DFT results

Y6CrGe2S14 (P1) / r2SCAN / mh* at 20° from [1−11] 10 m₀ / effective mass of holes at 16° to the b-axis 25 m₀
C14H15O22S4Sc3 (P-1) / r2SCAN+rVV10 / a-axis hole effective mass 1.6 m₀
LiC₃O₃N₃H₃Cl (No. 160) / r2SCAN+rVV10 / hole effective mass in the ab plane 4.4 m₀ / hole effective mass along the c axis 34 m₀
NaMnScTe₃ (sodium manganese scandium telluride) (No. 63) / r2SCAN+rVV10 / effective hole mass parallel to b 0.54 m₀ / a-axis hole effective mass 1.4 m₀ / hole effective mass along the c axis 2.3 m₀
AgAuS3 (P21/c) / r2SCAN / hole effective mass at 18 degrees from the crystallographic a direction 1.2 m₀ / mh at 18° to the (001) plane normal 2.7 m₀ / effective hole mass parallel to b 3.8 m₀
FeInGaF₆ (iron indium gallium fluoride) (No. 5) / r2SCAN+U / a-axis hole effective mass 30 m₀
CaHoCuSe2S (Cmcm) / r2SCAN / a-axis hole effective mass 0.84 m₀ / hole effective mass along the c axis 0.88 m₀ / effective hole mass parallel to b 1.4 m₀
GaPbIO₆ (No. 149) / r2SCAN / hole effective mass in the ab plane 0.92 m₀ / hole effective mass along the c axis 0.48 m₀
CuZnMo2O8 (P1) / r2SCAN / hole effective mass along [01−1] 3.2 m₀
CeOsP₂ (cerium osmium phosphide) (No. 166) / r2SCAN / hole effective mass in the ab plane 0.79 m₀ / hole effective mass along the c axis 0.81 m₀
Li₂MnNpCl₈ (lithium manganese neptunium chloride) (No. 10) / r2SCAN+U+rVV10 / effective hole mass parallel to b 2.7 m₀ / hole effective mass along [101] 12 m₀
PtK₂Cl₃F (No. 38) / r2SCAN+rVV10 / a-axis hole effective mass 0.54 m₀
C₆H₈AgBF₄N₄ (No. 2) / r2SCAN+rVV10 / mh* at 4° from [110] 0.97 m₀ / mh* at 28° from [1−10] 8.3 m₀
LiFe(AsO4)(CO3) (P1) / r2SCAN+U / effective hole mass parallel to b 13 m₀ / hole effective mass at 5 degrees from the crystallographic a direction 30 m₀
TlGdTe₂ (thallium gadolinium telluride) (No. 166) / r2SCAN+rVV10 / hole effective mass in the ab plane 0.32 m₀ / hole effective mass along the c axis 0.20 m₀
CuCN₂ (copper carbodiimide) (No. 63) / r2SCAN / hole effective mass along the c axis 0.12 m₀ / a-axis hole effective mass 0.83 m₀ / effective hole mass parallel to b 18 m₀